According to r²SCAN+rVV10, an unsupported (-111) nanosheet comprising 6 cationic layers of m-HfO2 (P21/c) (uncovered surfaces) (remark: not checked against measurements; the k-mesh can miss a band edge) has a two-surface average ionization energy (IE) of 6.85 eV, an E_ea averaged over the two sides of 2.66 eV and a theoretical electronic band gap (counting any surface states) of 4.2 eV.